Compound & Symmetry & System & Theory & Remark & Result \\
\hline
Cd2AsBr & - & sheet & HSE06 hybrid DFT & doubtful & E_vac − E_VBM 4.95 eV \\
barium calcium titanium oxide BaCaTi2O6 & Imm2 & - & MACE-MPA-0+D3(BJ) (machine-learned potential) & - & E_f -3.31 eV per atom \\
β-Sn3N4 & P63/m & - & DFT-LDA & doubtful: it includes the strain energy of another functional's geometry & E_f 0.05 eV per atom \\
sodium lithium bismuth sulfide NaLi2Bi3S6 & C2/m & -1.5% equibiaxial strain in (010) & DFT (PBE) & doubtful & reciprocal of the direction-averaged inverse hole effective mass 0.687 mₑ \\